DFT results

Formula	Symmetry	Theory	Result
SrMg2Si2	I4/mmm, No. 139	r2SCAN	worst-axis resistivity scaling figure of merit ρ_0 × λ 44.6 ×10⁻¹⁶ Ω m²
V6Ga7	Cm, No. 8	r2SCAN	worst-axis resistivity scaling figure of merit ρ_0 × λ 70.5 ×10⁻¹⁶ Ω m²; current spin polarisation P 36 %
YNiRu2Ga4	R-3m, No. 166	r2SCAN	worst-axis resistivity scaling figure of merit ρ_0 × λ 26.2 ×10⁻¹⁶ Ω m²
Ni7SnSb2	I4/mmm	r2SCAN	worst-axis resistivity scaling figure of merit ρ_0 × λ 22.1 ×10⁻¹⁶ Ω m²